Computed values

compound; case; theory; remark; log10 of the uptake rate on W(110) over that on Si3N4 (150 °C); log10 of the uptake rate on W(110) over that on Si3N4 (250 °C); log10 of the uptake rate on W(110) over that on Si3N4 (350 °C)
bare W(110) versus amorphous Si3N4 with 4.3 NH2 and 4.3 NH per nm²; "initial uptake of HfCl4 after the inhibitor (dimethylamino)trimethylsilane (100 Pa; a layer with a one-molecule gap in each cell wherever it stays), precursor at 10 Pa"; transition-state theory on rev-vdW-DF2//r2SCAN+rVV10 (no better than guessing on published processes); "this method missed its lab check on sticking probabilities; first steps on ideal surfaces, not a film's selectivity; one patch of a glass that a learned potential made; the slab has a lower form; this approach missed its lab check on selectivity; uptake on Si3N4 may be too high; uptake on W(110) may be too high"; 0.0; 0.0; 0.0